r²SCAN run on hexagonal ScPdAs (P-62m, hexagonal) finished: electrons per atom (filled shells, Sc 3d) = 1.9, band centre from the Fermi level (filled shells, Sc 3d) = -2.71 eV, electrons per atom (filled shells, Pd 4d) = 9.2, band centre from the Fermi level (filled shells, Pd 4d) = -3.60 eV, electrons per atom (filled shells, As 4s) = 1.6, band centre from the Fermi level (filled shells, As 4s) = -12.14 eV
r²SCAN run on ScVFe2 (P4/mmm) finished: magnetisation = 0.37 T, spin polarisation at Fermi level = -29 %
r²SCAN+rVV10 run on beta-Po finished: unscreened plasma energy of free electrons = 10.91 eV, least unscreened plasma energy over polarisations = 10.85 eV, lowest plasmon = 5.39 eV, plasmonic quality −ε1/ε2 at 633 nm = 17, sunlight absorbed by an opaque piece = 2 %, daylight through a 10 nm film = 33 %
r²SCAN run on tetragonal Nb5Bi4 (I4/m, tetragonal) finished: states at the Fermi level = 0.49 per eV per atom
r²SCAN+U run on trigonal BaV2SbO8 (P-3, trigonal) finished: states at the Fermi level per eV per atom of its element (Ba 5d) = 0.012, states at the Fermi level per eV per atom of its element (V 3d) = 0.55, states at the Fermi level per eV per atom of its element (Sb 5s) = 0.50, states at the Fermi level per eV per atom of its element (Sb 5p) = 0.006, states at the Fermi level per eV per atom of its element (O 2p) = 0.066
r²SCAN run on trigonal Ca6N3Br2F (P-3m1, trigonal) finished: hole mass (in the ab plane) = 4.3 m_e, hole mass (along c) = 48 m_e
r²SCAN run on monoclinic Y2Rh2Zn3 (C2/m, monoclinic) finished: field gradient Vzz (Y) = -5.12 ×10²¹ V/m², field gradient's asymmetry (Y) = 0.08, field gradient Vzz (Rh) = 11.5 ×10²¹ V/m², field gradient's asymmetry (Rh) = 0.83
r²SCAN run on orthorhombic Y2OSe2 (Ibam, orthorhombic) finished: field gradient Vzz (Y) = 7.98 ×10²¹ V/m², field gradient's asymmetry (Y) = 0.99, field gradient Vzz (O) = -0.68 ×10²¹ V/m², field gradient's asymmetry (O) = 0.04, quadrupole coupling size (O) = 0.419 MHz, highest NQR line (O) = 0.126 MHz